DFT results

crystal & symmetry & system & functional & remark & result \\
\hline
β-Si$_{3}$N$_{4}$ & P6$_{3}$/m, No. 176 & nitrogen-site arsenic, on N bonded to 3 Si at 1.74 Å on average, magnetization 1 μB per cell at charge -1 and 0 μB per cell at charge -2, not the lowest-energy form at charge -1 & HISS & one charge is never the lowest (negative U); such values missed their lab check & relaxation energy (charge -1, from the geometry of charge -2) 0.95 eV; Huang Rhys factor (charge -1, from the geometry of charge -2) 22; effective phonon energy (charge -1, along the -1/-2 configuration coordinate) 36 meV; relaxation energy (charge -2, from the geometry of charge -1) 1.09 eV; Huang Rhys factor (charge -2, from the geometry of charge -1) 24; effective phonon energy (charge -2, along the -1/-2 configuration coordinate) 40 meV \\
splitting of an adsorbed CF species into atomic C and atomic F, both adsorbed on W(110) & - & - & harmonic transition-state theory on optB88-vdW//rev-vdW-DF2 & the same calculation in rev-vdW-DF2 missed its lab check on barriers & log10 of the forward rate constant in s⁻¹ (200 °C) 5.6; log10 of the forward rate constant in s⁻¹ (300 °C) 6.9; log10 of the forward rate constant in s⁻¹ (400 °C) 7.8; log10 of the backward rate constant in s⁻¹ (300 °C, per site at unit coverages) -4.9 \\
a 5-atom W cluster on monolayer WSe2 & - & lowest form found, unreacted with the surface & r2SCAN+rVV10 & this method missed its lab check & energy per atom relative to the bulk metal 3.86 eV; binding energy per atom against free atoms (positive if bound) 4.49 eV \\
CH$_{2}$ on Co/Si-terminated CoSi(100) with 9.4 preadsorbed SiCl per nm² & - & supercell area of 1.17 nm² & rev-vdW-DF2 & the layer rearranges into a higher form than its reference, and a lower one may exist & shortest bond from adsorbate C to surface Si 1.86 Å; shortest bond from adsorbate C to surface Co 2.04 Å; C-H bond length within the adsorbate 1.09 Å \\
hydrogenated amorphous silicon carbon nitride (SiCN:H) with 39 at.% H (model composition Si$_{36}$N$_{22}$C$_{28}$H$_{54}$) & - & reaction Si-N + H2 → Si-H + H-N of one molecule with one Si-N bond, at one reaction site screened for a low transition-state energy, with a 1.75 Å bond, first shell of attacked Si: 2 N and 2 C, of leaving N: 1 H and 2 Si at 108° and 115° from that bond & r2SCAN+rVV10 & the glass is a bond-switching model; the highest of 2 saddles; the attacked bond doesn't fully break & zero-point correction to the transition-state energy (relative to the free gas and the empty glass) 0.12 eV \\
hydroxylated α-Al$_{2}$O$_{3}$(0001) (15.3 bridging OH/nm²) & - & band of the antisymmetric C-H stretch of CH3 bonded to O (one mode per cell) at the reacting site after the step O-H* + Hf(MeCp)2Me(OMe) → O-Hf(MeCp)2(OMe)* + CH4, 1.4 nm² surface cell & rev-vdW-DF2 & not checked against measurements; the product may have lower forms & infrared intensity (per cell, field normal to the surface) 16 km/mol \\
fully H-covered Si(111) surface (one terminal H per first-layer Si) & - & band of the C-H stretch of CH2 bonded to C and N (the higher in wavenumber of 2 such; 3 modes per cell) at the reacting site after the step Si-H* + Hf(NEtMe)4 → Si-Hf(NEtMe)3* + HNEtMe, 1.2 nm² surface cell & PBEsol & not checked against measurements; the product may have lower forms & infrared intensity (per cell, field normal to the surface) 3.2 km/mol \\
unimolecular gas-phase decomposition of Zr(OH) to Zr + OH & - & - & ωB97M-V//ωB97X-D3(BJ) & not checked against measurements; an atom's spin-orbit lowering may be too small & bond dissociation energy at 0 K 5.18 eV \\
C at the Σ5 (210)[001] symmetric tilt grain boundary in fcc Cu & - & one solute atom per 0.86 nm² & r2SCAN & this method missed its lab check & segregation energy from an interstitial site in bulk Cu (negative if bound) (most stable site) -0.82 eV \\
Ir thermal ALD process IrH(PF$_{3}$)$_{4}$/O$_{2}$/H$_{2}$ on Ir(111) & - & doses: 10 Pa for 2 s then 100 Pa for 10 s then 100 Pa for 10 s, with 5 s purges & a mean-field microkinetic model on rev-vdW-DF2 (worse than guessing on published processes) & this model missed its lab check; etching; that may be false, as this functional puts deposition too far uphill; the outcome rests on a by-product's vapour pressure, which is very unsure; etching may be this functional's error & net Ir growth per cycle (400 °C) -6.9 atoms/nm² \\
α-cristobalite SiO2(101) with 4.9 single silanols per nm² & - & reaction O-H* + Mo(NtBu)2(NMe2)2 → O-Mo(NtBu)(NHtBu)(NMe2)2* (addition across a double bond), 1.63 nm² cell & HSE06-D3(BJ)//r2SCAN+rVV10 & not checked against measurements & adsorption energy before reaction (negative if bound) -1.22 eV; reaction energy (from the separated reactants to the product) -1.30 eV; reaction energy (from the separated reactants to the product, at the best site found) -1.47 eV \\
H-covered Si(110) surface, apart from the reacting sites & - & reaction PH3(g) → PH2* + H* (dissociative adsorption) at two bonded surface atoms (bare Ge and bare Ge), 1.25 nm² supercell & transition-state theory on r2SCAN+rVV10 & this method missed its lab check on barriers & log10 of the rate constant of crossing the barrier in s⁻¹ (from the adsorbed state, 800 °C) 9.2; log10 of the rate constant of crossing the barrier in s⁻¹ (from the adsorbed state, 1000 °C) 9.7 \\